* amorphous InGaZnO4 of low density (5.53 g/cm³), O vacancy holding one H (charge 0; as H on metal; the missing O was bonded to 3 In and 1 Zn; nearest metals In at 1.8 Å, Zn at 2.2 Å, In at 2.5 Å, In at 2.7 Å and In at 2.8 Å): HSE06 (remark: not checked against measurements; a learned potential made the glass; it may ionize in a larger cell) relative energy E_rel (zero at the mean of the two neighboring charge states, positive for a never-stable form) 0.60 eV
* the reaction MoN(CO)2* → Mo(CO)2* + N* on Mo(110): harmonic transition-state theory on optB88-vdW//rev-vdW-DF2 (remark: the same calculation in rev-vdW-DF2 missed its lab check on barriers) log10(k_1/s⁻¹), forward step, T = 200 °C 4.9, log10(k_1/s⁻¹), forward step, T = 300 °C 6.3, log10(k_1/s⁻¹), forward step, T = 400 °C 7.2, log10 of the reverse reaction rate per site in s⁻¹ at unit coverages and 300 °C 8.2
* holes self-trapped as a peroxide in the +2 charge state in amorphous indium gallium oxide (In:Ga atomic ratio 3:1), on atoms within a few Å of an O site at the top of the valence band, originally bonded to Ga at 1.81 Å, In at 2.08 Å, In at 2.09 Å: r2SCAN (remark: a learned potential made the glass; not checked against measurements, and a related check on crystals missed; a single hole may be bound too weakly; one site in one model; the holes would rather be in the valence band) effective correlation energy U -0.14 eV
* Al3Ni (space group Pnma), off-center Cl on Ni's site: PBEsol + defect scattering theory (remark: not checked against measurements) orientationally averaged specific residual resistivity (dilute limit) 43.4 μΩ cm per at.%
* clean Cu(111) surface versus an a-TiO₂ surface with 4.1 OH groups per nm², initial uptake of (cyclopentadienyl)trimethoxohafnium with no inhibitor, precursor at 10 Pa: transition-state theory on rev-vdW-DF2//r²SCAN+rVV10 (no better than guessing on published processes) (remark: this method missed its lab check on sticking probabilities; first steps on ideal surfaces, not a film's selectivity; one patch of a glass that a learned potential made; the limits are for a further step that takes 1 s or no time; this approach missed its lab check on selectivity; uptake on TiO2 may be too high) lower limit of log10 of the uptake-rate ratio Cu(111)/TiO₂ at 150 °C -7.9, lower limit of log10 of the uptake-rate ratio Cu(111)/TiO₂ at 250 °C -10.0, lower limit of log10 of the uptake-rate ratio Cu(111)/TiO₂ at 350 °C -11.2, upper limit of log10 of the uptake rate on Cu(111) over that on TiO₂ at 150 °C -6.7, upper limit of log10 of the uptake rate on Cu(111) over that on TiO₂ at 250 °C -7.0, upper limit of log10 of the uptake rate on Cu(111) over that on TiO₂ at 350 °C -7.0
* amorphous HfO2 with 6.7 OH per nm², trichloro(cyclopentadienyl)hafnium adsorbed on a full inhibitor layer of bis(dimethylamino)dimethylsilane (bound by SiMe2(NMe2)2 + H* → SiC4H12N* + C2H7N; 1.7 per nm²), less one molecule per cell,, 1.19 nm² cell, gas at 10 Pa: transition-state theory on rev-vdW-DF2//r²SCAN+rVV10 (remark: not checked against measurements; one patch of a glass that a learned potential made; with estimated vibrations) log10 of the equilibrium site occupancy (fraction of sites) by the intact molecule at 250 °C, neglecting reactions -7.0
* Pbcn TiO₂ (100) slab model (α-PbO₂ prototype, 4 cation layers, no substrate), indexed on a 4.5 × 5.5 × 4.9 Å cell, bare: one-shot HSE06 on r²SCAN+rVV10 orbitals and geometries (remark: this method missed its lab check; the k-mesh can miss a band edge) ionization energy from the bulk VBM averaged over both surfaces 8.86 eV
* surface reaction NH₃* → NH₂* + H* on the Ni-terminated δ-Ni₂Si(100) surface (axes b < a < c): harmonic transition-state theory on r²SCAN+rVV10//rev-vdW-DF2 (remark: the same calculation in rev-vdW-DF2 missed its lab check on barriers) log10(k_1/s⁻¹), forward step, T = 200 °C -2.6, log10(k_1/s⁻¹), forward step, T = 300 °C 0.0, log10(k_1/s⁻¹), forward step, T = 400 °C 1.7, log10 of the reverse reaction rate per site in s⁻¹ at unit coverages and 300 °C 0.8, log10 of the reactive sticking coefficient at 300 °C -4.0
* surface reaction WO(OH)_ads → WO_ads + OH_ads on tetragonal WSi₂(112), Si termination: r²SCAN+rVV10//rev-vdW-DF2 (remark: the same calculation in rev-vdW-DF2 missed its lab check) activation energy (E_a) relative to the adsorbed reactant state 0.54 eV
* a-Ta₂O₅ with a surface OH coverage of 4.7 per nm², reaction O-H* + Ru(PhEt)(Et-chd) → O-Ru(Et-chd)(PhEt·H)* (Ru(PhEt)(Et-chd) = (1-ethyl-1,4-cyclohexadiene)(ethylbenzene)ruthenium), 1.27 nm² cell: ωB97M-V//r²SCAN+rVV10 (remark: r2SCAN+rVV10 missed its lab check on barriers; a lower path may exist; one patch of a glass that a learned potential made; the slab has a lower form) E_TS − E_IS, with the adsorbed state as initial state (IS) 1.31 eV, E_TS relative to the separated reactants -0.29 eV
* cubic diamond (C), Y_{C}, charge -1, no free-carrier scattering, 1e20 defects/cm³: HSE06 (partly with r²SCAN force constants) + T-matrix and Boltzmann transport (remark: the same calculation in r2SCAN missed its lab check on dopants that give free carriers; from a small supercell, whose images affect the defect strongly) κ_L (300 K, boundary MFP 20 nm) 60.7 W/(m·K), κ_L (300 K, boundary MFP 100 nm) 156 W/(m·K), κ_L (300 K, boundary MFP 1000 nm) 284 W/(m·K)
* clean NiAl(110) slab, C atom (bonded to 3 H and N; one of 2 alike) of intact adsorbed HNMe2, coverage 1.08 per nm²: r²SCAN on r²SCAN+rVV10 geometries atoms-in-molecules (AIM) charge on C in the ground state 0.27 e
* AlRh (space group Pm3̄m, cubic), off-center C on the Al site: r2SCAN (remark: it's magnetic in only some functionals) defect relaxation volume (216-site supercell) -0.1 Å3, d_min(defect–Al) 2.03 Å, C defect-atom offset from the site center, Δr 1.15 Å, QTAIM charge of the C defect atom -0.96 e, C defect site moment along the supercell's total magnetic moment 0.44 μ_B
* diamond cubic Si (space group Fd3̄m, cubic), (Pd_{Si} + Hᵢ) complex, charge -1: r2SCAN (remark: such values missed their lab check; the ground state's spin is unsure; one k-point can split like atoms by about 0.3 eV; the frozen core may make Si's shifts 10 to 20% too large) initial-state chemical shift of the silicon 2p binding energy, referenced to the perfect host, for the atom with the 3rd highest value among 3 distinct kinds located 4.1 Å from the centre of the defect -0.45 eV, initial-state ΔE_B(Si 2p) w.r.t. perfect crystal (one atom at r = 4.1 Å from defect center, 2nd highest value of 3 site types at this r) -0.26 eV, initial-state Si 2p ΔBE referenced to the defect-free host (1 atom, distance to defect center 4.1 Å, algebraic maximum over 3 nonequivalent sites at that distance) -0.20 eV, mean initial-state Si 2p binding energy shift of 2 atoms at 4.7 Å from the defect centre, relative to the pristine crystal -0.42 eV
* Al₂O₃/Ga-terminated GaAs(001), Al atom (bonded to 5 O at 1.84 to 2.05 Å; 1.8 Å into the amorphous Al2O3 from the interface) in a stack: HSE06 ΔSCF (remark: atoms' shifts narrowly missed their lab check; one small model of the interface; the frozen core made Al's shifts 12% off in test molecules) Al 2p core-level shift with respect to the mean binding energy in the a-Al₂O₃ interior 0.58 eV
* B-substituted wurtzite GaN (6.25% cation-site substitution), stress-free, one quasi-random Ga45B3N48 cell: r2SCAN (remark: not checked against measurements) κ_⊥ (static, perpendicular to c, fixed strain) 9.78, c-axis static dielectric constant, strain-clamped 10.83
* Cu (space group Fm3̄m, cubic), Si_Cu–S_Cu defect pair, 108-site supercell, 3.09 Å apart, on lattice sites 2.53 Å apart, sharing no host neighbours: PBEsol on rescaled r²SCAN geometries (remark: the same calculation in r2SCAN missed its lab check on indium's pairs in Cu and Ag) pair binding energy (positive when binding is favorable) -0.106 eV
* a-SiO₂ with a surface OH coverage of 4.1 per nm², reaction O-[C3H9Si]* + Si2Cl6 → O-Si(SiCl3)Cl2* + [C3H9Si]Cl at a full inhibitor layer of (dimethylamino)trimethylsilane (bound by SiMe3(NMe2) + H* → SiC3H9* + C2H7N; 2.8 per nm²), less one molecule per cell,, 1.45 nm² cell: HSE06-D3(BJ)//r²SCAN+rVV10 (remark: not checked against measurements; one patch of a glass that a learned potential made; the slab has a lower form) reaction energy to the adsorbed products, relative to the separated reactants 0.13 eV, reaction energy including product desorption, relative to the separated reactants 0.09 eV
* cleavage of the Ge(SiH₃)₃–SiH₃ bond in gas-phase Ge(SiH₃)₄: CCSD(T)//ωB97X-D3(BJ) (remark: not checked against measurements) bond dissociation energy at 0 K 3.00 eV
* clean AlN(101̄0) surface with an adsorbed Ru_4 cluster, unreacted with the surface: HSE06+D3(BJ)//r²SCAN+rVV10 (remark: the same calculation in r2SCAN+rVV10 missed its lab check; a larger cell may hold a lower, longer shape; the program warned about an electronic state; its magnetic state differs between methods) energy of the heaped or upright form less the flat-lying form 0.04 eV
* gas-phase reaction SiH3(vinyl) → SiH2 + C2H4: ωB97M-V//PBE0-D3(BJ) (remark: not checked against measurements) reaction enthalpy ΔH_r at T = 298 K 224.1 kJ mol⁻¹, ΔG (298 K, 1 bar) 182 kJ mol⁻¹, ΔG (500 K, 1 bar) 154 kJ mol⁻¹, ΔG (700 K, 1 bar) 126 kJ mol⁻¹
* dissociation of H₂SO₃ into H⁺ and HSO₃⁻ in aqueous solution, ligand, in any protonation state: sulfite: ωB97M-V/SMD//B3LYP-D4 with no outer waters and a literature proton hydration energy (remark: this method missed its lab check; the method's mean absolute error on like measurements is 3.0 log units) negative base-10 logarithm of the acid dissociation constant at 25 °C -2.6, ΔG°_rxn(25 °C) -14.8 kJ mol⁻¹
* gaseous MoCl5(OH)⁺, doublet, rearranged, cation of: pentachloro(hydroxo)molybdenum: ωB97X-D3(BJ) ZPVE 0.537 eV, lowest harmonic vibrational frequency 45 cm-1, highest harmonic frequency 3786 cm-1
* an As dangling bond (backed by one As, one Ga and one In) near the interface of Al2O3 on As-terminated In0.5Ga0.5As(001), 1.4 Å into the In0.5Ga0.5As from interface 2, the lower As-terminated (001) face of In0.5Ga0.5As against Al2O3, total charge 0, reaction: As• + NH3 → As-NH2 + H: r²SCAN + harmonic transition-state theory (remark: one path at one site in one model; the bonds that change differ from those named; the released atom ends up bonded, not free; only H's modes are counted, with one too many at the saddle; no tunnelling; not checked against measurements) forward-rate isotope ratio, H over D, at T = 125 °C 3.4, forward-rate isotope ratio, H over D, at T = 400 °C 1.8
* amorphous In-Ga-Zn oxide (In:Ga:Zn = 3:1:1), In atom (neighbours O at 2.01, 2.04, 2.12, 2.23 and 2.31 Å; nearest metal In at 3.27 Å; 2.28 Å from the defect) at an O vacancy (charge +1; the missing O was bonded to 3 In; nearest metals In at 2.0 Å, In at 2.1 Å, In at 2.3 Å, In at 3.3 Å and Ga at 3.6 Å): LAK on r²SCAN geometries (remark: a learned potential made the glass; it may ionize in a larger cell; this form is never the stable one in HSE06) integrated s spin density within the atom's PAW sphere 0.004 electrons, p-projected spin density integrated over the atomic PAW sphere 0.001 electrons, d-orbital spin population in the atom's PAW sphere 0.003 electrons
* gas-phase bond fission of CFClBr yielding CFCl + Br: PBE0-D3(BJ)//ωB97X-D3(BJ) (remark: not checked against measurements) bond dissociation energy at 0 K 2.14 eV
* Al₂Au₂Sr (space group P4/nmm, tetragonal), r2SCAN structure: r²SCAN + Boltzmann transport with a constant relaxation time (remark: this method missed its lab check on Hall coefficients for a constant mean free path; the mean Hall coefficient's sign depends on the scattering that is assumed; so anisotropic that a polycrystal's value can lie far from the mean) normal Hall coefficient at 295 K (low field along a, negative for n-type conduction) -2.06 ×10⁻¹⁰ m³/C, low-field ordinary R_H (295 K, H ∥ c) -0.179 ×10⁻¹⁰ m³/C, ordinary Hall effect (OHE) coefficient averaged over orientations at 295 K (weak field, negative for electrons) -1.43 ×10⁻¹⁰ m³/C
* gaseous SiF3(OSiH3), name: trifluoro(siloxy)silane: binary-encounter-Bethe (BEB) theory on Hartree-Fock orbitals with an ωB97M-V threshold (remark: not checked against measurements) total EI cross section (200 eV) 8.28 Å², total EI cross section (500 eV) 5.25 Å², total EI cross section (1000 eV) 3.29 Å²
* ZrO₂ (space group Pca2₁, orthorhombic), Cu_{Zr}: r2SCAN (remark: the spin is unsure) μ_Cu in the PAW sphere at defect charge state q = +4 0.11 μ_B, μ_Cu in the PAW sphere at defect charge state q = +1 0.91 μ_B, μ_Cu in the PAW sphere at defect charge state q = -1 0.92 μ_B, μ_Cu in the PAW sphere at defect charge state q = -2 0.67 μ_B
* β-Si₃N₄ (space group P6₃/m, hexagonal), vanadium substituting for Si, net spin 1 μB at charge 0 and 2 μB at charge -1: r2SCAN (remark: such values missed their lab check) photoluminescence linewidth at 0 K for recombination of a conduction-band electron with the defect in charge state 0 0.58 eV, FWHM at 0 K of the luminescence from hole capture by a centre of charge -1 0.57 eV
* (0001) surface of fluorinated α-Al₂O₃, 10.2 F atoms/nm², reaction Al* + 3 F* + 2 H2(g) → Al vacancy + AlH2F(g) + 2 HF(g) at a top Al atom (originally bonded to 3 F and 3 O), in a rebuilt form of the surface, 1.37 nm² cell: HSE06-D3(BJ)//r²SCAN+rVV10 (remark: r2SCAN+rVV10 missed its lab check on which materials etch; the starting site has a lower form; the surface has many rebuilt forms, and lower ones may exist) overall reaction energy per atom removed 7.65 eV
* amorphous InGaZnO_x (In/Ga/Zn molar ratio 2/1/1), In atom (bonded to 5 O at 2.04 to 2.45 Å), defect-free, quenched sample 3: LAK on r²SCAN geometries (remark: such values missed their lab check, which had only other elements; a learned potential made the glass; the sign means little, as η is near 1) ¹¹⁵In quadrupolar coupling constant C_Q -189 MHz